With rev-vdW-DF2, we obtain for MnTiO2Br2 (space group Pmm2) (+2% biaxial strain in the (001) plane) a longest O bond length in the first coordination shell of 2.121 Å and a perpendicular strain ε_⊥ along the (001) normal of -1.731 %. With r2SCAN meta-GGA, we obtain for BaSrTi2O6 (space group Pmm2) (+2.4% uniaxial strain along [001]) a longest O bond length in the first coordination shell of 2.175 Å. With r2SCAN meta-GGA, we obtain for LiBiTeO6 (space group Imma) a longest O bond length in the first coordination shell of 2.092 Å. Calculations on ordered Ge0.25Si0.75O2 (space group P321) (+2% biaxial strain in the (0001) plane) with DFT (PBEsol) (remark: doubtful) yield a longest O bond length in the first coordination shell of 1.757 Å.